Simulation summary

(110) Pt3Co surface (Pmmm), 8.8 Å film | PBEsol+SOC (remark: doubtful: it includes the strain energy of another functional's geometry) | surface energy 1.92 J/m²